| formula | space group | system | functional | remark | E_f [eV] |
|---|---|---|---|---|---|
| gallium nitride | - | V_N× defect, 36-atom cell, Ga-rich | SevenNet-0 (machine-learned potential) | - | 3.37 |
| La3Al11 | C2/m | neutral Al vacancy (10-fold site), 28-atom cell, Al-rich | GGA-PBEsol | - | 1.13 |
| GaAl3P2As2 | Pm | neutral As-on-P antisite (next to 3 Al and 1 Ga), 32-atom cell, from the pure elements | MACE-MPA-0 (machine-learned potential) | - | 0.29 |
| AgAu4Y | F-43m | V_Ag× defect, 24-atom cell, from the pure elements | DFT-LDA | doubtful: it includes the strain energy of another functional's geometry | 1.34 |
| Al4As3P | Amm2 | Cu_i× defect, 32-atom cell, from the pure elements | GGA-PBE | - | 1.78 |
| GaIn7N8 | P3m1 | V_In× defect (site 5 of 7), 48-atom cell, from the pure elements | PBE+D3 | doubtful: it includes the strain energy of another functional's geometry | 6.27 |
| Al2InO6Sc | R3 | In_Sc× defect, 40-atom cell, from the pure elements | r2SCAN meta-GGA | - | 5.05 |
| TaGe2 | P3212 | neutral Ge vacancy, 27-atom cell, Ge-rich | GGA-PBE | doubtful: it includes the strain energy of another functional's geometry | 0.93 |
| AgPt2Zn | Pmmm | H_i× defect, under +1% of biaxial strain in the (100) plane ({100} on the underlying tetragonal axes), 32-atom cell, from the pure elements | GGA-PBEsol | - | -0.14 |
| SnGe7Si4 | P3m1 | neutral Si-on-Ge antisite (site 4 of 7), 48-atom cell, from the pure elements | optB86b-vdW | doubtful: it includes the strain energy of another functional's geometry | 0.00 |
| Hg2S5Zn3 | P1 | H_i× defect, 30-atom cell, from the pure elements | MACE-MPA-0 (machine-learned potential) | - | 0.76 |
| Ge3Si2Sn | I-4m2 | V_Ge× defect (next to 4 Si), 54-atom cell, from the pure elements | vdW-DF-C09 | doubtful: it includes the strain energy of another functional's geometry | 2.25 |
| Nb2AlC MAX phase | P63/mmc | neutral Nb-on-Al antisite, 32-atom cell, from the pure elements | PET-MAD-S 1.6 (machine-learned potential) | - | 1.06 |
| cubic K2O3Sn2 | - | K_i× defect, 28-atom cell, from the pure elements | GGA-PBEsol | - | 2.87 |
| GeSb2Se4 | R-3m | V_Ge× defect, 28-atom cell, from the pure elements | r²SCAN+rVV10 | doubtful: it includes the strain energy of another functional's geometry | 0.48 |
| Cd3Hg2S4Se | Cm | S_i× defect, 30-atom cell, from the pure elements | GGA-PBE | - | 1.35 |
| 2H-SnS2 | P-3m1 | neutral Li interstitial, 27-atom cell, S-rich | PBE+D3(BJ) | - | -1.67 |
| 2H-molybdenum ditelluride | - | H_i× defect, 24-atom cell, Te-rich | GGA-PBE | doubtful: it includes the strain energy of another functional's geometry | 0.70 |
| TaWMoN3 | Pmn21 | neutral Ta vacancy, 24-atom cell, from the pure elements | WC | doubtful: it includes the strain energy of another functional's geometry | 0.99 |
| HfSSe3Sn | P3m1 | Se_Sn× defect, 24-atom cell, from the pure elements | r²SCAN+D3(BJ) | - | 2.23 |
| AgAl3 | C2/m | V_Al× defect (next to 4 Ag and 8 Al), 36-atom cell, Ag-rich | GGA-PBE | doubtful | 0.42 |
| Hf2ZrTiO8 | P2 | neutral Zr-on-Hf antisite (site 2 of 2), 36-atom cell, from the pure elements | PET-OMat-S (machine-learned potential) | - | 0.38 |
| RbNiCl3 | P63/mmc | neutral Ni vacancy, 30-atom cell, from the pure elements | r2SCAN meta-GGA | - | 3.85 |
| MoSSe | P-6m2 | Mo_S× defect, 24-atom cell, from the pure elements | PET-OMat-S (machine-learned potential) | doubtful: it includes the strain energy of another functional's geometry | 4.76 |